{"compound": "Mo(110) with adsorbed SiH2F2", "method": "optB88-vdW//rev-vdW-DF2", "remark": "the same calculation in rev-vdW-DF2 missed its lab check on binding energies; some starts fell apart, so it may be short-lived", "adsorption Gibbs free energy ΔG_ads(T, p) at T = 200 °C and p = 10 Pa, harmonic approximation [eV]": -0.76, "adsorption Gibbs free energy ΔG_ads(T, p) at T = 300 °C and p = 10 Pa, harmonic approximation [eV]": -0.51, "adsorption Gibbs free energy ΔG_ads(T, p) at T = 400 °C and p = 10 Pa, harmonic approximation [eV]": -0.26}
{"compound": "Ru(0001) with adsorbed CH2CHCHO", "method": "r2SCAN+rVV10//rev-vdW-DF2", "remark": "the same calculation in rev-vdW-DF2 missed its lab check on binding energies", "adsorption Gibbs free energy ΔG_ads(T, p) at T = 200 °C and p = 10 Pa, harmonic approximation [eV]": -1.50, "adsorption Gibbs free energy ΔG_ads(T, p) at T = 300 °C and p = 10 Pa, harmonic approximation [eV]": -1.22, "adsorption Gibbs free energy ΔG_ads(T, p) at T = 400 °C and p = 10 Pa, harmonic approximation [eV]": -0.94}
{"compound": "SiI3OH adsorbed on Mo/Si-terminated tetragonal MoSi2(110)", "method": "RPBE//rev-vdW-DF2", "remark": "the same calculation in rev-vdW-DF2 missed its lab check on binding energies", "adsorption Gibbs free energy ΔG_ads(T, p) at T = 200 °C and p = 10 Pa, harmonic approximation [eV]": 0.10, "adsorption Gibbs free energy ΔG_ads(T, p) at T = 300 °C and p = 10 Pa, harmonic approximation [eV]": 0.39, "adsorption Gibbs free energy ΔG_ads(T, p) at T = 400 °C and p = 10 Pa, harmonic approximation [eV]": 0.67}
{"compound": "Ir(C2H4)2Cp adsorbed on Ir(111)", "method": "r2SCAN+rVV10//rev-vdW-DF2", "remark": "the same calculation in rev-vdW-DF2 missed its lab check on binding energies", "adsorption Gibbs free energy ΔG_ads(T, p) at T = 200 °C and p = 10 Pa, harmonic approximation [eV]": 0.03, "adsorption Gibbs free energy ΔG_ads(T, p) at T = 300 °C and p = 10 Pa, harmonic approximation [eV]": 0.33, "adsorption Gibbs free energy ΔG_ads(T, p) at T = 400 °C and p = 10 Pa, harmonic approximation [eV]": 0.62}